DFT results

Calculations on an O atom (bonded to 2 In, 1 Ga and 1 Zn; 2.31 Å from the defect) at an O vacancy (charge +2; the missing O was bonded to 2 In, 1 Ga and 1 Zn; nearest metals Zn at 1.9 Å, Ga at 2.0 Å, In at 2.3 Å, In at 3.1 Å and In at 3.6 Å) in amorphous InGaZnO4 with a low mass density of 5.24 g cm⁻³ with HSE06 on r2SCAN geometries (remark: such values missed their lab check; a learned potential made the glass; includes a lasting rearrangement of the glass) yield a C_Q (e²qQ/h) of ¹⁷O of -1.31 MHz.